crystal  symmetry  case  theory  remark  E_surf [J/m²]
Be3V2O8  C2  (001) surface  r2SCAN meta-GGA  -  0.55
KTlRe₂O₈  P-1  (10-1) slab  r2SCAN meta-GGA  -  0.18
ZnBe₂Se₃  P3m1  (01-13) slab  r2SCAN meta-GGA  -  0.55
BaPt₂Au  R-3m  (01-18) slab  DFT (PBEsol)  -  0.97
HgCdTe₂  P2₁3  (100) slab  r2SCAN meta-GGA  -  0.19
MgZrN₂  I4₁/amd  (100) slab  r2SCAN meta-GGA  -  1.31
Mg5In2Ga  I4/mcm  (001) surface  r2SCAN meta-GGA  -  0.59
Ti₄SiC₃  P6₃/mmc  (10-13) slab  DFT (PBEsol)  -  2.98
Ta₉Ir₈AuGa₂Ge₇  P3m1  (10-13) slab  r2SCAN meta-GGA  may be polar  2.17
CaGa2O4  P21/c  (10-1) surface  r2SCAN meta-GGA  -  1.19
ZnBe₂Se₂S  Imm2  (312) slab  r2SCAN meta-GGA  -  0.55
AgSn₂Sb₃  Cc  (010) slab  r²SCAN+rVV10  -  0.59
Mg₆GaGe₂  P-62m  (21-31) slab  r2SCAN meta-GGA  -  0.80
LiFeRhSi₃  P-3m1  (0001) slab  r2SCAN meta-GGA  -  0.42
LaMg₁₂  I4/mmm  (211) slab  r2SCAN meta-GGA  -  0.88
PdSn₂O₆  P4₂/mnm  (100) slab  r2SCAN meta-GGA  -  1.53
WMoTc₂  Fm-3m  (100) slab  r2SCAN meta-GGA  -  3.03
GdFeO3-type BaZrS₃  -  (001) slab  r²SCAN+rVV10  -  0.76
NaV₂Te₄  C2/m  (20-1) slab  DFT (PBEsol)  -  0.31
RbBa₂TiO₄F  I4/mcm  (100) slab  r2SCAN meta-GGA  -  0.69
GeO  P2₁2₁2₁  (010) slab  r2SCAN meta-GGA  -  0.26
LiMgGa  P4/nmm  (111) surface  r2SCAN meta-GGA  perhaps lowered by a distortion  0.53
Y₅Si₂B₈  P4/mbm  (001) slab  r2SCAN meta-GGA  -  1.38
WMoSi4  P4/mmm  (101) surface  r2SCAN meta-GGA  -  2.31
Mo16S31  R3m  (01-15) surface  r²SCAN+rVV10  may be polar  0.75
Ta₂W₃Si₁₀  C2/m  (15-1) slab  r2SCAN meta-GGA  -  1.97
CaLaPt  P4/mmm  (210) surface  r2SCAN meta-GGA  -  0.79
Tl2Ta3NbO11  C2/c  (10-1) surface  r2SCAN meta-GGA  -  0.87
AsPO4  R3  (11-23) surface  r²SCAN+rVV10  perhaps lowered by a distortion  0.66
Ag₂CuTaS₄  P-42m  (100) slab  r2SCAN meta-GGA  may be polar  0.55
Hf₃TaBe₄Ge₄  P-3m1  (01-13) slab  r2SCAN meta-GGA  -  1.62
TiTaO4  Cmm2  (010) surface  r2SCAN meta-GGA  -  0.83